Computed values

1. zinc-blende InP (F-43m), Si on P's site, charge -1, no free-carrier scattering, 1e20 defects/cm³: PBEsol (partly with r²SCAN force constants) + T-matrix and Boltzmann transport (remark: the same calculation in r2SCAN missed its lab check on dopants that give free carriers; the defect's scattering is probably a little low; the change in the bonds probably reaches beyond the atoms calculated) lattice thermal conductivity κ_L at 300 K for a boundary mean free path of 20 nm 4.19 W/mK, lattice thermal conductivity κ_L at 300 K for a boundary mean free path of 100 nm 10.3 W/mK, lattice thermal conductivity κ_L at 300 K for a boundary mean free path of 1000 nm 23.5 W/mK
2. the gas-phase dissociative electron attachment e⁻ + ZrF(NH2) → Zr(NH2)⁻ + F: r²SCAN-D4//ωB97X-D3(BJ) (remark: not checked against measurements; a ground state's spin is unsure) 0 K thermochemical limit for the reaction 6.29 eV
3. θ-NTa: RPBE (remark: not checked against measurements) ρλ along the a axis at constant λ 173 ×10⁻¹⁶ Ω m², product of bulk resistivity and electron mean free path for current along c, with constant mean free path 312 ×10⁻¹⁶ Ω m², direction-averaged ρ₀λ product (constant mean free path approximation) 204 ×10⁻¹⁶ Ω m²
4. wurtzite-phase ZnO with an uncompensated oxygen vacancy concentration of 2.08% of O sites, no external stress, supercell composition Zn48O47: r²SCAN+rVV10 (remark: not checked against measurements) a 3.215 angstrom, cell parameter c 5.181 angstrom
5. Cl-terminated Si(001)-(2×1) with rebonded SB steps, reaction SiCl2(g) + Cl* → SiCl3* (insertion in a surface bond) at a surface Si atom that is rebonded to a step, cell cross-section 4.73 nm² parallel to the surface: r²SCAN+rVV10 (remark: not checked against measurements) E_a (relative to the adsorbed state) 0.66 eV, apparent activation energy (TS relative to the separated reactants) -0.11 eV, reverse barrier 1.96 eV, overall energy barrier (largest rise from any state to a later one) 0.66 eV
6. the aqueous cleavage of the As-O bond of As(OH)2-OAs(OH)2 (a cluster model of the native oxide of a III-V compound of As) by HF with H3O⁺, 3 further explicit waters, etchant at 1 mol/L, its parts already together, direct path with no adduct: ωB97M-V/SMD//B3LYP-D4 (remark: this method missed its lab check) largest free energy barrier at 25 °C measured from the reactants or any preceding minimum 51.2 kJ mol⁻¹, log₁₀(k_TST/s⁻¹) per bond (25 °C, [preassociated etchant] = 1 M) 3.8
7. amorphous InGaZnO4 (cooled at 270 K/ps), In atom (with a share of the trapped electrons; neighbours O at 2.13 and 2.27 Å; H at 2.34 Å; nearest metal Zn at 2.58 Å; 2.34 Å from the defect) at an O vacancy holding one H (charge -1; as H on metal; the missing O was bonded to 2 In and 2 Zn; nearest metals Zn at 1.7 Å, Zn at 1.9 Å, In at 2.7 Å, In at 2.7 Å and Ga at 3.2 Å): LAK on r²SCAN geometries (remark: such values missed their lab check, which had only other elements; a learned potential made the glass; metals trap two of the electrons, and in HSE06 such forms are almost never as stable as charge +1; includes a lasting rearrangement of the glass) ¹¹⁵In NMR quadrupolar coupling parameter C_Q -573 MHz, η (EFG) 0.38
8. monolayer 1T-HfSe2 (free-standing) containing O2_Se: rev-vdW-DF2 (remark: a shallow level, mostly set by the cell's size; depends on the cell's size; one charge is never the lowest in HSE06 (negative U); such values missed their lab check) trap level E_t − E_v (-/2-) 0.48 eV, trap depth E_c − E_t (-/2-) 0.09 eV, ε(-1/-2) vs. vacuum -5.21 eV
9. P21/c monoclinic phase of HfO2 with Ba dopants at 3.12% of cation sites and charge-neutralizing O vacancies at 1.56% of sites, coherent with the (001) plane of the polar phase at +1% biaxial strain, in its own most stable orientation, one SQS supercell (Hf31BaO63): DFT (PBEsol) (remark: not checked against measurements) one third of the trace of the static dielectric tensor at fixed strain 19.3, static permittivity normal to the film at fixed strain, with its long axis along the film's normal and its twofold axis in the film's plane 16.3, mean high-frequency relative permittivity 4.96, ε_min^S (static, smallest principal value) 15.9, intermediate principal static dielectric constant (strain-clamped) 20.8, highest principal static relative permittivity at constant strain 21.3
10. extra In atom in amorphous fluorosilicate glass (SiOF) with 7% F, midgap Fermi level: DFT (r2SCAN) (remark: not checked against measurements; the glass is a bond-switching model) ground-state charge state 1 e
11. neutral He atom interacting with a neutral Sr atom in vacuum, lowest-lying state found, central collision (b = 0), energy in the centre-of-mass frame: scalar-relativistic MP2 (remark: not checked against measurements) internuclear separation at closest approach for E = 1000 eV 0.2491 angstrom, internuclear separation at closest approach for E = 3000 eV 0.1414 angstrom
12. a-InGaO (In:Ga = 1:2), O atom (bonded to 1 In and 2 Ga; 2.88 Å from the defect) at interstitial H (charge -1; as H on metal; nearest metals In at 1.8 Å, Ga at 2.1 Å, Ga at 3.1 Å, Ga at 3.4 Å and Ga at 3.7 Å): DFT (r2SCAN) (remark: not checked against measurements; a learned potential made the glass; usually not the lowest form at this charge; without the cell's charged background, about 0.2 eV higher per unit of positive charge; with the core hole its sign may differ) ΔE_B(O 1s, initial state) with respect to the pristine-film O average -0.22 eV, defect-induced initial-state shift in the O 1s binding energy of the same atom -0.46 eV
13. gas-phase dissociation SiMe(OEt)2 → SiMe(OEt) + OEt: ωB97M-V//ωB97X-D3(BJ) (remark: not checked against measurements; a structure keeps a stray imaginary mode) bond dissociation energy D_0 3.12 eV
14. cubic AlNi (Pm-3m), substitutional Mo on the Ni site: RPBE + defect scattering theory (remark: not checked against measurements) dilute-limit defect resistivity per at.% 13.1 μΩ cm per at.%
15. amorphous Al2O3 with 7.2 OH/nm², reaction [C4H10O3P]* + Mo(CO)6 → [C4H10O3P]Mo(CO)5* + CO at a full inhibitor layer of butylphosphonic acid (bound by BuPO3H2 + OH* → PC4H10O3* + H2O; 5.4 per nm²), at a gas pressure of 10 Pa, in a 1.11 nm² simulation cell: transition-state theory on optB88-vdW//r²SCAN+rVV10 (remark: not checked against measurements; a higher saddle may lie on the way; from a constrained structure, not a true saddle; one patch of a glass that a learned potential made; the constraint may raise the top; the reference layer relaxed to a lower form; the slab has a lower form; with estimated vibrations) Arrhenius activation energy E_a with the adsorbed state as initial state, T = 250 °C 2.33 eV, log10 of the rate constant from the adsorbed state in s⁻¹ at 250 °C -10.2, log10 of the reaction probability per impingement at T = 250 °C -21.5
16. aluminum-doped tetragonal HfO2 (space group P42/nmc) with Al on 6.25% of its cation sites and compensating vacancies on 1.56% of its O sites, coherent with the (001) plane of the polar phase at +1% biaxial strain, in its own most stable orientation, one SQS supercell (Hf30Al2O63): r²SCAN+rVV10 (remark: not checked against measurements; the tetragonal cell is distorted, and is tetragonal only on average) min(a_pc, b_pc, c_pc) 5.024 angstrom, intermediate pseudo-cubic cell parameter 5.048 angstrom, longest pseudocubic lattice constant 5.275 angstrom
17. splitting of chemisorbed SiClI2 into adsorbed SiClI and an iodine adatom on Si-terminated NiSi2(111): RPBE//rev-vdW-DF2 transition-state energy relative to the adsorbed reactant 0.57 eV
18. Ce-doped monoclinic HfO2 (P21/c) with 6.25% of cation sites substituted, zero external stress, random alloy modelled by one Hf30Ce2O64 SQS: HSE06 on r²SCAN+rVV10 geometries (remark: not checked against measurements) highest occupied level relative to that of the polar Pca2_1 phase, aligned at the anions 0.03 eV, CBM position referenced to the CBM of the polar Pca21 phase, using anion alignment 0.08 eV
19. the gas-phase ion-pair formation e⁻ + GaCl(NMe2)2 → GaCl(NMe2)⁻ + NMe2⁺ + e⁻: PBE0-D3(BJ)//ωB97X-D3(BJ) (remark: not checked against measurements; a ground state's spin is unsure; the ion is taken intact, though it has a lower isomer) 0 K thermochemical limit for the reaction 9.36 eV
20. a-In–Ga–Zn–O with cation ratio In:Ga:Zn = 1:3:6, Ga atom (bonded to 4 O; 2.44 Å from the defect) at interstitial H (charge -1; as a hydroxyl; nearest metals Ga at 2.4 Å, Zn at 2.5 Å, Zn at 2.6 Å, Zn at 2.7 Å and Ga at 2.9 Å): DFT (r2SCAN) (remark: not checked against measurements; a learned potential made the glass; metals trap two of the electrons, and in HSE06 such forms are almost never as stable as charge +1; includes a lasting rearrangement of the glass; without the cell's charged background, about 0.2 eV higher per unit of positive charge; with the core hole its sign may differ) ΔE_B(Ga 1s, initial state) with respect to the pristine-film Ga average -0.17 eV, defect-induced initial-state shift in the Ga 1s binding energy of the same atom 0.01 eV
21. a free-standing (001) film of 3 cation layers cut from tetragonal (P42/nmc) HfO2, indexed on a 3.6 × 3.6 × 5.2 Å cell, bare, held to its symmetry: one-shot HSE06 on r²SCAN+rVV10 orbitals and geometries (remark: not checked against measurements; keeps its phase only while its symmetry is held) surface energy per unit area (mean of both faces) 1.29 J/m2, total energy relative to the bulk m-phase (P21/c) 838.5 meV per cation
22. hexagonal Ru (P63/mmc), In solute atom at the (0001) surface, B ledge (close-packed, triangular-microfacet riser) in an alternating A/B step train on the (01-19) vicinal plane, not reconstructed, 10.5 Å mean terrace width, one In for each 8.1 Å of ledge: RPBE on rescaled PBEsol geometries (remark: not checked against measurements) E_terrace − E_step (total energies at the most stable site of each kind, positive if the step is preferred) 0.22 eV, change in step formation energy per unit length when In moves from a terrace site to a step site -27 meV/Å, dilute-limit Boltzmann estimate of log10(best step site occupancy/best terrace site occupancy) at 25 °C 3.7, dilute-limit Boltzmann estimate of log10(best step site occupancy/best terrace site occupancy) at 200 °C 2.4, dilute-limit Boltzmann estimate of log10(best step site occupancy/best terrace site occupancy) at 400 °C 1.7
23. Zn_W defect in a free-standing 2H-WSe2 monolayer: r²SCAN+rVV10+SOC (remark: such values missed their lab check) trap level E_t − E_v (-/2-) 1.68 eV, trap depth E_c − E_t (-/2-) -0.27 eV, ε(-1/-2) vs. vacuum -3.41 eV
24. gas-phase ion-pair formation e⁻ + ZnEt(OSiH3) → ZnEt⁺ + SiH3O⁻ + e⁻: r²SCAN-D4//ωB97X-D3(BJ) (remark: not checked against measurements) 0 K thermochemical limit for the reaction 8.44 eV
25. amorphous In-Ga-Zn oxide (In:Ga:Zn = 3:1:1), H atom (of a hydroxyl; nearest O at 0.974 and 2.00 Å; its O has Ga at 1.90 Å (which has 4 O), Zn at 2.00 Å (4 O)) at interstitial H (charge -1; as a hydroxyl; nearest metals Ga at 2.4 Å, Zn at 2.7 Å, Ga at 2.8 Å, Zn at 2.8 Å and Zn at 3.0 Å): LAK on r²SCAN geometries (remark: such values missed their lab check, which had only other elements; a learned potential made the glass; it may ionize in a larger cell; metals trap two of the electrons, and in HSE06 such forms are almost never as stable as charge +1; includes a lasting rearrangement of the glass) ²H quadrupolar coupling constant (C_Q) 0.270 MHz, η (EFG) 0.05
26. bare GaAs(110) surface, neutral Zn atom on Ga's site, cell cross-section 1.35 nm² parallel to the surface: r²SCAN+rVV10 average length of the bonds to the host lattice formed by zinc in the topmost atomic plane 2.40 angstrom, mean Zn–host bond length with Zn one atomic layer below the topmost layer 2.47 angstrom, average Zn–host bond length for Zn in the third atomic layer 2.44 angstrom, mean length of the Zn atom's bonds to the host (in the fourth atomic layer) 2.43 Å, d_avg of the Zn–host bonds with Zn in atomic layer 6 2.43 angstrom
27. aqueous cleavage of the Ge-O bond of Ge(OH)2F-OSiH3 (a cluster model of SiGe's oxide) by H2O2 (keeping its O-O bond), 3 additional explicit water molecules, 1 M etchant, associative mechanism: ωB97M-V/C-PCM//B3LYP-D4 (remark: this method missed its lab check) ΔG of the reactant complex vs. separated reactants (25 °C) 27.7 kJ mol⁻¹, first transition-state free energy with respect to infinitely separated reactants (germanium–oxygen bond formation and hydrogen transfer, 25 °C) 37.0 kJ mol⁻¹, free energy of intermediate 1 (adduct) at 25 °C with respect to the separated reactants 24.9 kJ mol⁻¹, Gibbs free energy of the second transition state (H transfer) relative to the separated reactants at 25 °C 40.6 kJ mol⁻¹, ΔG(separated reactants → adduct Int2) at 25 °C 33.7 kJ mol⁻¹, free energy of the third transition state (Ge-O bond breaking) with respect to the isolated reactants at 25 °C 45.2 kJ mol⁻¹
28. wurtzite Ga0.75Sc0.25N with 2.08% Gd on the cation sublattice, zero external stress, random alloy modelled by one Ga35Sc12GdN48 SQS: DFT (PBEsol) (remark: not checked against measurements) low-frequency dielectric constant for E ⊥ c, clamped cell 11.16, c-axis static dielectric constant, strain-clamped 13.54
29. non-crystalline Ga2O3, Ga atom (neighbours O at 1.83, 1.91, 1.91, 1.92 and 2.15 Å; nearest metal Ga at 2.96 Å; 4.05 Å from the defect) at an O vacancy (charge +1; the missing O was bonded to 3 Ga; nearest metals Ga at 1.7 Å, Ga at 2.0 Å, Ga at 2.3 Å, Ga at 3.1 Å and Ga at 3.2 Å): HSE06 on r²SCAN geometries (remark: not checked against measurements; a learned potential made the glass; this method's Ga and In couplings were 30 to 70% too small in two measured radicals; the isotropic part lacks core polarization; this form is never the stable one in HSE06) Fermi contact term of the ⁶⁹Ga nucleus 34.9 MHz, ⁶⁹Ga principal hyperfine coupling (smallest in magnitude) 33.6 MHz, ⁶⁹Ga hyperfine coupling A_yy (intermediate-magnitude principal value) 33.7 MHz, largest-magnitude ⁶⁹Ga A-tensor principal component 37.5 MHz
30. the reaction SiFI2* → SiFI* + I* on Si/Ti-terminated C54-TiSi2(131) (axes a < b < c): optB88-vdW//rev-vdW-DF2 (remark: not checked against measurements) reaction energy for separately adsorbed reactants and products -0.73 eV
31. amorphous SiO2 with a surface OH density of 4.1 nm⁻², etch step (*O)2SiF2 + CF4(g) → (*O)SiF3 + *OCF3 (CF4 breaking the Si-O back bond; once the site has reacted with 1 HF), at the Si atom initially bonded to two F (1.57, 1.58 Å) and two O (1.60, 1.61 Å), 1.61 Å bond cleaved, 1.45 nm² surface cell: HSE06-D3(BJ)//r²SCAN+rVV10 (remark: one patch of a glass that a learned potential made; one site of one small amorphous model; the surface is metastable, as it has a lower form) calculated initial thin-slab band gap including surface states 7.42 eV, energy of the highest occupied state of the initial slab, referenced to vacuum -8.96 eV, lowest unoccupied orbital energy of the initial slab on the absolute vacuum scale -1.54 eV, calculated gap between the highest occupied and lowest unoccupied levels of the thin slab at the TS, including surface states 3.47 eV, calculated electronic band gap of the product-adsorbed thin slab, with surface states included 7.42 eV
32. *MoOCl4 + *SiCl3 → *MoOCl3 + *SiCl4 on Si-terminated Mo3Si(110): RPBE//rev-vdW-DF2 activation energy relative to the separately adsorbed reactants 1.06 eV